Relaxed structures from a DFT study of Fe on Ga's site at the Ga core of the 30° Shockley partial in GaSb (F-43m)

They can include metastable forms and reference structures, such as a clean host or a free molecule. Learned potentials proposed many of the starting structures, and made any amorphous part.

The defect in the dipole's cell (FeGa287Sb288, net moment 3 μB), relaxed in r2SCAN:
576
Lattice="23.1983 -21.2788 1.0439 21.9976 21.2788 -0.9209 0 0 17.3492" pbc="T T T"
Sb 13.515 10.177 -0.38
Ga 16.038 11.062 -0.254
Ga 31.074 11.067 -0.313
Sb 18.607 6.637 -0.192
Sb 26.13 6.623 -0.151
Ga 21.118 7.511 -0.154
Ga 28.623 7.509 -0.206
Sb 21.086 10.166 -0.176
Sb 28.59 10.159 -0.221
Ga 23.593 11.046 -0.169
Sb 16.06 13.729 -0.238
Ga 18.584 14.603 -0.159
Ga 26.092 14.587 -0.168
Sb 23.708 3.083 -0.061
Ga 18.676 3.983 -0.115
Ga 26.2 3.97 -0.082
Sb 23.592 13.702 -0.139
Sb 26.119 17.243 -0.093
Sb 18.645 17.263 -0.085
Ga 21.168 18.158 -0.048
Sb 21.346 -0.451 0.086
Ga 16.468 0.45 0.067
Ga 23.837 0.431 0.075
Ga 21.499 -3.103 0.202
Sb 14.024 -0.481 0.153
Ga 14.039 -3.144 0.305
Ga 29.054 -3.109 0.292
Sb 31.684 -7.514 0.448
Ga 11.61 -6.826 0.498
Sb 11.629 -4.213 0.506
Sb 34.213 -3.898 0.465
Sb 9.078 -7.581 0.638
Ga 34.202 -6.578 0.555
Ga 6.608 -3.132 0.767
Ga 36.758 -3.034 0.903
Sb 6.651 -0.454 0.928
Ga 4.215 0.48 1.033
Sb 44.544 -0.45 1.137
Ga 42.05 0.449 1.173
Sb 36.889 -0.382 1.328
Sb 4.565 3.121 1.295
Ga 7.121 3.988 1.371
Sb 7.177 6.649 1.478
Ga 37.295 4.052 1.595
Sb 37.345 6.691 1.641
Ga 9.714 7.497 1.696
Sb 12.362 3.044 1.834
Sb 34.809 3.218 1.804
Ga 32.358 7.563 1.799
Sb 32.34 10.203 1.826
Ga 12.254 11.092 1.762
Sb 14.812 6.635 1.869
Sb 17.309 10.179 1.929
Sb 10.369 -0.674 2.003
Ga 14.869 3.976 1.955
Ga 29.944 3.981 2.029
Sb 22.377 6.623 2.025
Sb 29.885 6.636 1.952
Ga 17.33 7.519 1.959
Ga 24.878 7.503 2.019
Sb 24.842 10.157 1.998
Ga 27.34 11.038 1.956
Ga 19.825 11.056 1.986
Sb 19.835 13.716 2.013
Sb 27.331 13.689 1.983
Ga 22.347 14.599 2.036
Sb 19.947 3.091 2.079
Sb 27.461 3.085 2.092
Ga 22.449 3.97 2.096
Sb 22.396 17.257 2.114
Ga 24.903 18.153 2.099
Sb 25.121 -0.458 2.248
Sb 32.49 -0.444 2.21
Ga 27.606 0.432 2.227
Sb 20.243 -18.169 2.35
Ga 22.751 -17.27 2.326
Sb 17.619 -0.449 2.298
Ga 12.738 0.437 2.265
Ga 20.109 0.442 2.259
Sb 22.823 -14.614 2.417
Ga 25.335 -13.729 2.434
Ga 22.826 -6.643 2.446
Sb 22.767 -3.989 2.382
Ga 17.757 -3.103 2.4
Ga 25.269 -3.11 2.395
Ga 17.839 -13.711 2.48
Sb 17.848 -11.061 2.513
Sb 25.362 -11.071 2.472
Ga 20.346 -10.178 2.469
Ga 27.878 -10.192 2.523
Sb 20.325 -7.525 2.457
Sb 27.871 -7.533 2.503
Ga 15.314 -6.661 2.533
Sb 15.275 -4.007 2.482
Sb 30.346 -3.988 2.502
Ga 30.386 -6.647 2.59
Ga 10.337 -3.263 2.612
Ga 32.855 -3.062 2.562
Ga 34.793 0.706 2.648
Sb 32.939 -11.102 2.693
Ga 12.848 -10.221 2.654
Sb 12.834 -7.579 2.69
Sb 35.473 -7.509 2.753
Ga 7.825 -6.715 2.825
Sb 7.841 -4.072 2.883
Ga 38.005 -6.653 2.97
Sb 38.057 -3.991 3.042
Ga 8.111 0.452 2.988
Ga 40.605 -3.126 3.141
Sb 3.033 -0.456 3.195
Ga 0.554 0.456 3.241
Sb 40.873 -0.47 3.354
Ga 38.408 0.405 3.414
Sb 8.432 3.068 3.526
Sb 38.531 3.09 3.7
Ga 36.109 7.561 3.832
Ga 10.999 3.883 3.925
Sb 10.994 6.573 3.898
Ga 33.625 4.169 3.979
Sb 33.589 6.777 3.979
Ga 13.514 7.499 4.011
Sb 13.515 10.178 3.959
Ga 31.094 11.052 4.023
Sb 18.599 6.631 4.146
Ga 28.637 7.516 4.128
Sb 28.598 10.168 4.115
Ga 16.039 11.058 4.087
Sb 16.059 13.724 4.108
Sb 16.154 3.09 4.168
Sb 31.21 3.091 4.183
Ga 18.668 3.975 4.225
Sb 26.144 6.623 4.186
Ga 21.111 7.51 4.183
Sb 21.085 10.167 4.158
Ga 23.592 11.05 4.167
Sb 23.6 13.709 4.194
Ga 18.582 14.597 4.188
Ga 26.104 14.596 4.167
Sb 26.152 17.256 4.238
Sb 23.719 3.086 4.278
Ga 26.211 3.967 4.257
Sb 18.638 17.255 4.269
Ga 21.157 18.152 4.298
Sb 28.815 -0.456 4.443
Sb 21.403 -0.449 4.421
Ga 16.299 0.445 4.435
Ga 23.891 0.435 4.416
Ga 31.284 0.414 4.399
Sb 23.989 -18.161 4.488
Ga 19.013 -17.269 4.542
Ga 26.513 -17.262 4.513
Ga 21.513 -3.102 4.542
Sb 13.796 -0.476 4.546
Sb 19.079 -14.612 4.628
Sb 26.59 -14.606 4.607
Ga 21.578 -13.724 4.596
Sb 21.596 -11.066 4.634
Ga 24.102 -10.183 4.637
Sb 24.087 -7.528 4.624
Ga 19.076 -6.643 4.628
Sb 19.021 -3.991 4.568
Sb 26.544 -3.996 4.586
Ga 14.011 -3.126 4.645
Ga 29.051 -3.103 4.635
Ga 29.115 -13.727 4.679
Sb 29.153 -11.062 4.706
Ga 16.603 -10.18 4.694
Sb 16.583 -7.532 4.688
Ga 26.597 -6.651 4.657
Sb 14.118 -11.085 4.788
Ga 31.679 -10.182 4.833
Sb 31.696 -7.505 4.782
Ga 11.547 -6.651 4.844
Sb 34.243 -3.882 4.793
Ga 34.216 -6.569 4.883
Sb 11.523 -3.981 4.859
Sb 9.072 -7.577 4.977
Ga 6.665 -3.143 5.097
Ga 36.819 -3.084 5.22
Sb 6.908 -0.476 5.201
Ga 34.903 0.7 5.165
Ga 4.406 0.454 5.317
Sb 44.516 -0.458 5.52
Sb 37.2 -0.461 5.612
Ga 42.045 0.454 5.578
Sb 4.589 3.111 5.619
Ga 7.133 3.98 5.688
Sb 7.188 6.644 5.803
Ga 37.348 4.068 5.891
Sb 37.365 6.704 5.976
Ga 9.721 7.498 6.026
Sb 34.883 3.199 6.066
Ga 12.253 11.099 6.099
Sb 12.322 3.025 6.19
Sb 14.799 6.618 6.212
Ga 32.36 7.569 6.189
Sb 32.342 10.207 6.187
Ga 14.848 3.952 6.3
Ga 29.951 3.981 6.334
Sb 29.886 6.637 6.293
Ga 17.32 7.506 6.298
Ga 24.879 7.503 6.35
Sb 17.307 10.167 6.266
Sb 24.84 10.157 6.332
Ga 19.825 11.046 6.323
Ga 27.338 11.035 6.293
Sb 19.842 13.704 6.35
Sb 27.323 13.685 6.325
Sb 19.951 3.093 6.414
Sb 27.47 3.084 6.436
Ga 22.451 3.972 6.431
Sb 22.378 6.626 6.359
Ga 22.353 14.595 6.37
Sb 22.408 17.252 6.445
Ga 24.915 18.157 6.425
Sb 32.784 -0.366 6.49
Sb 17.649 -0.453 6.569
Sb 25.129 -0.453 6.62
Ga 20.13 0.444 6.558
Ga 27.62 0.432 6.619
Sb 20.246 -18.161 6.695
Ga 22.753 -17.262 6.671
Sb 22.774 -3.985 6.726
Ga 17.758 -3.106 6.724
Ga 25.277 -3.106 6.737
Sb 22.826 -14.606 6.757
Ga 17.856 -13.701 6.813
Ga 25.336 -13.715 6.775
Sb 25.369 -11.057 6.809
Ga 20.353 -10.172 6.81
Sb 20.329 -7.519 6.801
Sb 27.888 -7.515 6.839
Ga 22.83 -6.639 6.788
Sb 15.277 -4.01 6.802
Sb 30.384 -3.956 6.832
Ga 12.57 0.421 6.764
Sb 17.855 -11.052 6.854
Ga 27.886 -10.176 6.863
Ga 15.321 -6.663 6.859
Ga 30.408 -6.622 6.922
Ga 32.898 -3.009 6.882
Sb 32.941 -11.1 7.028
Ga 12.849 -10.222 6.956
Sb 12.838 -7.582 6.955
Sb 35.469 -7.499 7.094
Ga 10.305 -3.258 7.136
Ga 7.817 -6.723 7.167
Ga 38.004 -6.659 7.318
Sb 7.815 -4.084 7.254
Sb 38.055 -3.997 7.403
Ga 40.595 -3.117 7.493
Sb 3.108 -0.452 7.464
Ga 0.635 0.459 7.534
Ga 7.933 0.478 7.492
Sb 10.288 -0.666 7.748
Sb 40.804 -0.453 7.743
Ga 38.338 0.503 7.823
Sb 8.39 3.09 7.881
Sb 38.521 3.155 8.054
Sb 10.982 6.58 8.238
Ga 36.115 7.572 8.169
Ga 10.975 3.894 8.273
Ga 33.668 3.998 8.302
Sb 33.637 6.66 8.311
Ga 13.507 7.501 8.348
Sb 13.514 10.179 8.293
Ga 16.041 11.05 8.424
Ga 31.074 11.067 8.36
Sb 16.068 13.713 8.445
Sb 16.171 3.087 8.504
Sb 31.199 3.123 8.521
Sb 18.605 6.638 8.483
Sb 26.132 6.623 8.523
Ga 21.116 7.513 8.519
Ga 28.626 7.505 8.465
Sb 21.085 10.168 8.499
Sb 28.591 10.157 8.451
Ga 23.591 11.048 8.505
Sb 23.59 13.704 8.536
Ga 18.591 14.592 8.519
Ga 26.09 14.589 8.507
Sb 23.714 3.084 8.615
Ga 18.674 3.985 8.559
Ga 26.207 3.97 8.591
Sb 18.658 17.25 8.598
Sb 26.117 17.245 8.582
Ga 21.18 18.153 8.632
Ga 16.462 0.45 8.741
Ga 31.508 0.49 8.689
Sb 24.008 -18.158 8.819
Ga 26.529 -17.262 8.84
Sb 14.019 -0.482 8.827
Sb 21.355 -0.447 8.766
Sb 28.99 -0.439 8.766
Ga 23.85 0.432 8.761
Ga 19.027 -17.26 8.89
Sb 26.598 -14.605 8.936
Ga 21.584 -13.717 8.937
Sb 19.007 -3.985 8.906
Sb 26.57 -3.978 8.922
Ga 21.502 -3.099 8.879
Sb 19.083 -14.603 8.97
Ga 29.125 -13.734 9.01
Sb 21.605 -11.06 8.972
Sb 29.157 -11.066 9.042
Ga 16.595 -10.181 9.032
Ga 24.111 -10.175 8.976
Sb 16.568 -7.529 9.028
Sb 24.102 -7.518 8.961
Ga 19.063 -6.639 8.967
Ga 26.614 -6.636 8.992
Ga 14.037 -3.144 8.979
Ga 29.087 -3.094 8.971
Sb 14.097 -11.059 9.126
Sb 31.694 -7.502 9.121
Sb 34.225 -3.87 9.139
Ga 31.68 -10.181 9.169
Ga 11.608 -6.826 9.171
Ga 34.21 -6.56 9.226
Sb 11.627 -4.213 9.18
Sb 9.077 -7.58 9.312
Ga 6.605 -3.13 9.442
Ga 36.79 -3.077 9.569
Sb 6.646 -0.452 9.603
Ga 4.21 0.481 9.709
Sb 44.612 -0.46 9.828
Ga 42.144 0.451 9.876
Sb 37.073 -0.431 9.96
Sb 4.563 3.122 9.97
Ga 7.119 3.988 10.045
Sb 7.177 6.649 10.153
Ga 37.344 4.076 10.278
Sb 37.366 6.711 10.32
Ga 9.714 7.497 10.37
Ga 12.252 11.095 10.435
Sb 12.36 3.044 10.507
Sb 34.864 3.244 10.529
Sb 14.811 6.635 10.543
Ga 32.362 7.566 10.473
Sb 32.341 10.205 10.499
Ga 14.867 3.976 10.629
Sb 29.889 6.639 10.625
Ga 17.329 7.518 10.636
Sb 17.309 10.177 10.61
Ga 27.34 11.038 10.628
Sb 10.365 -0.673 10.675
Ga 29.949 3.984 10.702
Sb 22.374 6.626 10.698
Ga 24.876 7.505 10.69
Sb 24.841 10.159 10.671
Ga 19.825 11.053 10.664
Sb 19.837 13.712 10.695
Sb 27.33 13.69 10.656
Ga 22.348 14.596 10.715
Sb 19.945 3.092 10.752
Sb 27.47 3.087 10.764
Ga 22.446 3.972 10.767
Sb 22.398 17.254 10.797
Ga 24.905 18.152 10.779
Sb 25.166 -0.448 10.921
Ga 12.734 0.437 10.939
Ga 20.101 0.444 10.929
Ga 27.671 0.436 10.905
Sb 20.264 -18.163 11.033
Ga 22.767 -17.263 11.006
Sb 17.613 -0.449 10.97
Sb 32.664 -0.396 11.009
Sb 22.833 -14.608 11.094
Ga 25.344 -13.722 11.11
Sb 25.37 -11.062 11.147
Ga 20.355 -10.17 11.143
Sb 20.333 -7.517 11.131
Ga 22.835 -6.635 11.119
Sb 22.778 -3.982 11.055
Ga 17.756 -3.102 11.074
Ga 25.282 -3.101 11.067
Ga 17.859 -13.698 11.156
Sb 17.857 -11.05 11.188
Ga 27.886 -10.181 11.199
Sb 27.884 -7.519 11.178
Ga 15.314 -6.66 11.208
Sb 15.274 -4.006 11.157
Sb 30.381 -3.965 11.18
Ga 12.848 -10.217 11.329
Ga 30.402 -6.63 11.265
Ga 10.335 -3.262 11.286
Ga 32.905 -3.051 11.275
Ga 35.074 0.706 11.269
Sb 32.938 -11.102 11.367
Sb 12.834 -7.576 11.364
Sb 35.47 -7.504 11.429
Ga 7.824 -6.713 11.498
Ga 38.007 -6.665 11.647
Sb 7.839 -4.07 11.556
Sb 38.06 -4.006 11.726
Ga 8.107 0.453 11.663
Ga 40.611 -3.138 11.819
Sb 3.047 -0.458 11.884
Ga 0.572 0.455 11.944
Sb 40.939 -0.487 12.032
Ga 38.496 0.408 12.08
Sb 8.431 3.068 12.2
Sb 38.544 3.091 12.389
Ga 36.114 7.567 12.51
Ga 10.998 3.882 12.599
Sb 10.993 6.573 12.572
Sb 13.514 10.178 12.632
Ga 33.618 4.18 12.691
Sb 33.593 6.786 12.652
Ga 13.514 7.499 12.685
Ga 31.092 11.056 12.694
Sb 16.153 3.09 12.842
Sb 18.599 6.631 12.822
Ga 28.634 7.52 12.799
Sb 21.086 10.166 12.835
Sb 28.597 10.17 12.786
Ga 23.593 11.049 12.842
Ga 16.036 11.06 12.767
Sb 16.054 13.727 12.792
Ga 26.106 14.595 12.842
Sb 23.716 3.087 12.946
Sb 31.199 3.114 12.87
Ga 18.668 3.975 12.899
Ga 26.207 3.971 12.924
Sb 26.141 6.626 12.856
Ga 21.111 7.509 12.858
Sb 23.601 13.707 12.871
Ga 18.579 14.595 12.867
Sb 26.155 17.254 12.915
Sb 18.632 17.253 12.954
Ga 21.153 18.15 12.979
Sb 21.4 -0.449 13.083
Sb 28.882 -0.442 13.13
Ga 16.296 0.446 13.108
Ga 23.887 0.437 13.068
Sb 23.995 -18.161 13.17
Ga 19.023 -17.266 13.224
Ga 26.517 -17.263 13.191
Sb 19.021 -3.99 13.24
Ga 21.513 -3.101 13.212
Sb 13.794 -0.476 13.22
Ga 31.37 0.451 13.178
Sb 19.085 -14.61 13.307
Sb 26.59 -14.607 13.284
Ga 21.583 -13.72 13.273
Sb 21.6 -11.063 13.309
Ga 24.106 -10.179 13.312
Sb 24.092 -7.522 13.298
Ga 19.077 -6.642 13.301
Ga 26.603 -6.643 13.33
Sb 26.556 -3.986 13.257
Ga 14.011 -3.125 13.32
Ga 29.068 -3.096 13.311
Ga 29.115 -13.729 13.355
Sb 29.151 -11.065 13.382
Ga 16.605 -10.178 13.369
Sb 16.583 -7.53 13.362
Sb 14.118 -11.08 13.462
Ga 31.676 -10.188 13.508
Sb 31.688 -7.513 13.459
Ga 11.546 -6.65 13.518
Sb 11.523 -3.98 13.533
Sb 34.235 -3.906 13.501
Sb 9.071 -7.574 13.649
Ga 34.207 -6.584 13.566
Ga 6.667 -3.143 13.773
Fe 34.653 0.644 13.785
Ga 36.792 -3.053 13.869
Sb 6.914 -0.477 13.881
Ga 4.413 0.452 14.002
Sb 36.987 -0.392 14.093
Sb 44.506 -0.461 14.213
Ga 42.029 0.448 14.282
Sb 4.592 3.11 14.298
Ga 7.135 3.979 14.364
Sb 7.188 6.643 14.478
Ga 37.272 4.036 14.567
Sb 37.347 6.68 14.65
Sb 34.824 3.089 14.733
Ga 9.721 7.496 14.701
Ga 12.253 11.093 14.775
Sb 12.323 3.026 14.865
Sb 14.799 6.618 14.886
Ga 32.354 7.577 14.859
Sb 17.307 10.168 14.943
Sb 32.338 10.213 14.858
Ga 14.849 3.952 14.975
Ga 29.928 3.995 15.018
Sb 22.378 6.625 15.033
Sb 29.878 6.648 14.967
Ga 17.321 7.507 14.974
Ga 24.879 7.503 15.023
Sb 24.841 10.156 15.007
Ga 19.825 11.046 15
Ga 27.339 11.034 14.968
Sb 19.841 13.705 15.028
Sb 27.325 13.684 15
Ga 22.353 14.594 15.047
Sb 19.951 3.092 15.087
Sb 27.452 3.088 15.105
Ga 22.451 3.972 15.103
Sb 22.407 17.252 15.123
Ga 24.915 18.155 15.102
Sb 17.648 -0.453 15.24
Ga 20.129 0.443 15.225
Sb 25.103 -0.458 15.272
Sb 32.793 -0.391 15.322
Ga 27.582 0.434 15.258
Sb 20.243 -18.166 15.377
Ga 22.751 -17.266 15.351
Sb 22.822 -14.611 15.435
Sb 22.768 -3.99 15.397
Ga 17.759 -3.106 15.398
Ga 25.27 -3.11 15.405
Ga 12.573 0.421 15.44
Ga 17.839 -13.713 15.487
Ga 25.332 -13.72 15.451
Sb 17.848 -11.062 15.528
Sb 25.362 -11.064 15.485
Ga 20.346 -10.178 15.484
Ga 27.878 -10.187 15.538
Sb 20.324 -7.525 15.474
Sb 27.876 -7.528 15.515
Ga 15.32 -6.663 15.533
Ga 22.826 -6.644 15.46
Sb 15.277 -4.01 15.476
Sb 30.359 -3.982 15.512
Ga 12.847 -10.221 15.631
Sb 12.838 -7.581 15.629
Ga 30.393 -6.642 15.6
Ga 32.861 -3.035 15.583
Sb 32.94 -11.103 15.703
Sb 35.465 -7.509 15.771
Ga 7.819 -6.725 15.843
Ga 10.307 -3.258 15.812
Sb 7.818 -4.085 15.93
Ga 37.987 -6.63 15.989
Sb 38.023 -3.959 16.074
Sb 3.103 -0.453 16.145
Ga 40.566 -3.106 16.163
Ga 0.627 0.455 16.219
Ga 7.94 0.478 16.169
Sb 10.293 -0.666 16.425
Sb 40.652 -0.434 16.385
Ga 38.116 0.497 16.449
Sb 8.393 3.09 16.557
Sb 38.475 3.138 16.723
Ga 36.1 7.562 16.839
Ga 10.977 3.894 16.949
Ga 33.632 4.003 16.929
Sb 10.984 6.58 16.914
Sb 33.617 6.66 16.98
Ga 13.509 7.5 17.024
Sb 16.173 3.087 17.179
Sb 31.167 3.114 17.189
Ga 31.334 0.464 17.336
Sb 28.865 -0.46 17.423
Sb 24.007 -18.163 17.497
Ga 26.527 -17.265 17.516
Ga 18.992 -17.275 17.559
Sb 19.064 -14.617 17.643
Sb 26.596 -14.609 17.611
Ga 21.568 -13.728 17.611
Sb 21.594 -11.071 17.647
Sb 24.089 -7.53 17.635
Ga 19.06 -6.643 17.641
Sb 19.005 -3.988 17.58
Sb 26.545 -3.995 17.596
Ga 29.122 -13.739 17.685
Sb 29.152 -11.073 17.716
Ga 16.589 -10.186 17.706
Ga 24.101 -10.186 17.651
Sb 16.565 -7.534 17.702
Ga 26.598 -6.651 17.667
Sb 14.092 -11.067 17.8
Ga 31.676 -10.189 17.845
